Calculations on a 3-atom Mo cluster on bare TaC(100) (lowest form found, unreacted with the surface) with RPBE (remark: the same calculation in r2SCAN+rVV10 missed its lab check) yield a −E_form per atom of the adsorbed cluster, relative to isolated adatoms (positive = stable) of 1.19 eV, a reaction energy for cluster(N) → cluster(N−1) + isolated adatom, all adsorbed of 1.61 eV, an E_f/atom, referenced to the bulk metal of 1.66 eV and a mean adsorption energy per atom relative to free atoms (positive = exothermic) of 3.99 eV. Calculations on the reaction Si-O + HF → Si-F + H-O of one molecule with one Si-O bond in low-k organosilicate glass (SiCOH) with a 1:1 CH3:Si ratio (Si22C22O33H66 supercell) (lowest identified by screening such bonds) with r2SCAN on r2SCAN+rVV10 geometries (remark: the same calculation in r2SCAN+rVV10 missed its lab check on reaction energies; the glass is a bond-switching model) yield an energy of the product minus that of the free molecule plus the empty glass of -0.72 eV. Calculations on the gas-phase dissociation TiCl4(PMe3) → TiCl3(PMe3) + Cl with r2SCAN-D4//ωB97X-D3(BJ) (remark: not checked against measurements) yield a D_0 of 3.58 eV. With rev-vdW-DF2 on r2SCAN+rVV10 geometries, we obtain for the reaction Si-N + NH3 → Si-NH2 + H-N of one molecule with one Si-N bond in amorphous Si2N2O network (lowest identified by screening such bonds) (remark: barely checked against measurements; a learned potential made the glass; probably about 0.2 eV too low, to judge by coupled cluster on molecules) an ETS (vs. free gas + empty glass) of 0.29 eV. Calculations on a C atom (bonded to O and W; C-O 1.14 Å, C-W 2.10 Å; one of 2 alike) of intact adsorbed W(CO)6 on bare Si(100) slab with p(2×2) dimer buckling (θ = 0.85 nm⁻²) with r2SCAN+rVV10 (remark: at best metastable, as a reacted form is lower) yield a height z (z = 0 at the top heavy atom of the adsorbate-free surface) of 3.8 angstrom. Calculations on the reaction Si-O + NH3 → Si-NH2 + H-O of one molecule with one Si-O bond in amorphous SiOCN with 11% H (modelled as Si40O40N18C10H14) (at one 1.68 Å bond picked for a low transition state, with the attacked Si bonded to 2 O, 1 N and 1 C, and the leaving O to 2 Si at an angle of 153° to the bond, with the molecule beside it, before it reacts) with r2SCAN+rVV10 (remark: the glass is a bond-switching model; other bonds change too) yield a leaving-group distance d(Si–O_lg) at the attacked Si of 1.69 angstrom, a Si···N separation of the attacked centre and the guest molecule's N of 3.13 angstrom, a r(N_mol···H_transferred) of 1.02 angstrom and a distance between the leaving O and the transferred H of 2.38 angstrom. Calculations on the reaction CH2C(CH)O* + O* → CHC(CH)O* + OH* on the Ru(10-15) surface with harmonic transition-state theory on rev-vdW-DF2 (remark: this method missed its lab check on barriers) yield a log10 of the forward rate constant in s⁻¹ at 200 °C, per site at unit coverages of -3.4, a log10 of the forward rate constant in s⁻¹ at 300 °C, per site at unit coverages of -0.5, a log10 of the forward rate constant in s⁻¹ at 400 °C, per site at unit coverages of 1.6 and a log10 of the reverse rate coefficient in s⁻¹ per surface site at 300 °C, for unit coverages of the reacting species of 3.3. Calculations on an O atom (bonded to 2 In and 2 Zn; 3.82 Å from the defect) at interstitial H (charge +1; as a hydroxyl; nearest metals Zn at 2.4 Å, Zn at 2.5 Å, Zn at 2.6 Å, In at 2.7 Å and Zn at 2.9 Å) in amorphous form of InGaZnO4 with r2SCAN meta-GGA (remark: not checked against measurements; a learned potential made the glass; includes a lasting rearrangement of the glass; without the cell's charged background, about 0.2 eV higher per unit of positive charge; with the core hole its sign may differ) yield an initial-state O 1s core-level binding energy shift relative to the O average in the defect-free film of -0.29 eV and an initial-state O 1s core-level binding energy shift relative to the same atom in the defect-free structure of -0.44 eV. Calculations on amorphous Ga-Zn oxide (Ga:Zn = 5:1) (defect-free, quenched sample 2) with r2SCAN ΔSCF (remark: such values missed their lab check; a learned potential made the glass) yield a shift in the mean binding-energy separation (O 1s minus Ga 2p) with respect to crystalline β-Ga2O3 of -0.05 eV and a change in mean BE(O 1s) − mean BE(Zn 2p) vs. crystalline ZnO of 0.03 eV. Calculations on Mg single atom on suspended monolayer h-BN containing a four-atom vacancy cluster (N + 3 nearest neighbours) with RPBE on r2SCAN+rVV10 geometries (remark: the same calculation in r2SCAN+rVV10 missed its lab check) yield an E_ads at the most favorable site, referenced to the isolated atom, positive for binding of 4.60 eV and an energy at the global minimum site vs. adatom on the pristine sheet of -4.65 eV. With CCSD(T)//ωB97X-D3(BJ), we obtain for the gas-phase dissociation GeH2(NMe2) → GeH(NMe2) + H (remark: not checked against measurements) a D_0 of 1.65 eV. With LAK on r2SCAN geometries, we obtain for an In atom (bonded to 5 O; 3.69 Å from the defect) at an O vacancy holding one H (charge -1; as H on metal; the missing O was bonded to 2 In and 2 Zn; nearest metals Ga at 1.6 Å, In at 1.6 Å, Zn at 2.1 Å, Ga at 3.2 Å and Zn at 3.4 Å) in amorphous In-Ga-Zn oxide (In:Ga:Zn = 3:1:1) (remark: such values missed their lab check, which had only other elements; a learned potential made the glass; it may ionize in a larger cell; metals trap two of the electrons, and in HSE06 such forms are almost never as stable as charge +1) a ¹¹⁵In nuclear quadrupole coupling constant (C_Q) of -229 MHz. Calculations on titanium-doped HfO2, monoclinic P21/c polymorph, 9.38% cation-site doping (zero pressure, one Hf29Ti3O64 SQS) with DFT-LDA (remark: not checked against measurements) yield a shortest pseudocubic lattice parameter of 5.021 angstrom, a second-longest pseudocubic lattice parameter of 5.116 angstrom and a largest pseudocubic lattice parameter of 5.198 angstrom. With r2SCAN+rVV10, we obtain for perovskite BaTiO3 with 2 Al for Ti and 1 O vacancy in 8 formula units (lowest arrangement found, stress-free, space group P4mm, pseudocubic axes a ≤ b ≤ c) (remark: not checked against measurements) a lattice constant a of 3.925 angstrom, a b of 3.925 angstrom, a cell length c of 4.089 angstrom, a V per formula unit of 63.01 Å^3 and a mean octahedron–anion–octahedron bond angle of 173.0 deg. Calculations on gaseous SO2F⁺ (singlet, cation of: fluorodioxosulfur) with ωB97X-D3(BJ) yield a S–O interatomic distance (central atom to ligand) of 1.391 angstrom, a sulfur–fluorine distance of 1.492 angstrom, a ∠F–S–O of 113 deg and an O–S–O interatomic angle of 135 deg. Calculations on the reaction O-[C4H12NSi]* + AlMe2(OiPr) → O-AlMe(OiPr)* + [C4H12NSi]Me (AlMe2(OiPr) = isopropoxodimethylaluminium) at a full inhibitor layer of bis(dimethylamino)dimethylsilane (bound by SiMe2(NMe2)2 + H* → SiC4H12N* + C2H7N; 2.1 per nm²), less one molecule per cell, on amorphous SiO2 with 4.1 OH per nm² (1.45 nm² cell, gas at 10 Pa) with transition-state theory on HSE06-D3(BJ)//r2SCAN+rVV10 (remark: not checked against measurements; one patch of a glass that a learned potential made; the reference layer relaxed to a lower form; the slab has a lower form; with estimated vibrations) yield a log10(net TOF / s⁻¹) at 150 °C, without competing reactions of -14.7, a log10(net TOF / s⁻¹) at 250 °C, without competing reactions of -9.7 and a log10(net TOF / s⁻¹) at 350 °C, without competing reactions of -8.2.